trigonal InGa7Se6S2 in P3m1, trigonal, under 1.5 GPa / PET-OMAD-S+D3(BJ) (machine-learned potential) / frequency of the lowest Γ-point optical mode (negative values denote imaginary frequencies): 19.01 cm-1
tetragonal Cs2MgGeTe4 in I-42m, tetragonal / r²SCAN / electron effective mass: 0.52 m₀
monoclinic AgInGeTe2S2 in C2, monoclinic / r²SCAN / polycrystalline shear wave velocity: 1.691 km/s / θD from the mean sound velocity: 182.0 K
BaMgPd2Zn2 in P-3m1, -0.5% biaxial strain in the (11-20) plane / HSE06 / frequency of the lowest Γ-point optical mode (negative values denote imaginary frequencies): 56.73 cm-1
SnBr4 in P-43m, on the lattice of SnCl4 / rev-vdW-DF2 / theoretical VBM–CBM gap: 0.9 eV
monoclinic Au2SnS3 in Cc, monoclinic / vdW-DF3-opt1 / mean atomic volume: 23 Å³/atom
trigonal MgCd2Sb2 in P-3m1, trigonal / HSE06 / theoretical VBM–CBM gap: 0.0 eV
orthorhombic Cu2PbTe3 in Imm2, orthorhombic / rev-vdW-DF2 (remark: doubtful: the pseudopotential, basis or grid may have caused an error) / frequency of the lowest Γ-point optical mode (negative values denote imaginary frequencies): 47.49 cm-1
CsRb3Ni2O4 in Amm2 / r²SCAN / mean atomic volume: 24 Å³/atom
monoclinic Pb2Sn2Se2TeS in Cm, monoclinic / PBEsol (remark: doubtful: this method may have relaxed the cell to another structure than the given one; without LO-TO splitting) / highest Γ-point phonon frequency: 169 cm-1
monoclinic Na2HOBr in P2_1/m, monoclinic / r²SCAN / theoretical VBM–CBM gap: 4.3 eV
Ba4N2HI in R-3m, +0.75% uniaxial strain along [0001] / r²SCAN / energy relative to the unstrained structure: 0.251 meV per atom / axial stress under uniaxial loading (tensile positive): 0.385 GPa
rhombohedral Hf2Mn3Fe in R-3m, rhombohedral, [0001] axis strained uniaxially by +2% / PBEsol / mean atomic volume: 14 Å³/atom
monoclinic MgCu2SiSe3Te in Cm, monoclinic / r2SCAN+D3(BJ) / theoretical min. direct gap: 1.119 eV
monoclinic Nb2TaMo in C2/m, monoclinic, same cell size and shape as Nb2WMo / HSE06 / theoretical VBM–CBM gap: 0.0 eV
CdHgZn2Se4 in P-42m / SOGGA (remark: without LO-TO splitting) / highest Γ-point phonon frequency: 207 cm-1